DFT results

| Compound | Case | Theory | Remark | Reaction energy (each species adsorbed separately) [eV] |
|---|---|---|---|---|
| HCN* → CH* + N* over Ir(111) with a CH precoverage of 5.8 per nm² | 1.03 nm² cell | rev-vdW-DF2 | not checked against measurements | -0.47 |
| decomposition of adsorbed Al(Me-amd)Cl to adsorbed Al(Me-amd) and adsorbed Cl on IrAl(110) terminated by both Al and Ir | Me-amd: N,N'-dimethylacetamidinate | RPBE//rev-vdW-DF2 | this method puts whole depositions too far uphill | -0.29 |